[PET-OMat-S (machine-learned potential)] Ru2CoAl2 (space group I4/mmm), (001) surface, 14.0 Å film: surface energy γ = 1.2 J/m2